## Y6ScZn2 (C2/m)
DFT (r2SCAN) results
shear modulus: 24.4 GPa
Young's modulus: 62.6 GPa
Poisson ratio: 0.28
density: 4.77 g/cm³
hydrostatic bulk modulus: 47.5 GPa
universal anisotropy index: 1.1

## hexagonal LiRh (P-6m2, hexagonal)
DFT (r2SCAN) results
shear modulus: 50.6 GPa
Young's modulus: 133 GPa
Poisson ratio: 0.31
density: 6.95 g/cm³
hydrostatic bulk modulus: 111 GPa
universal anisotropy index: 3.4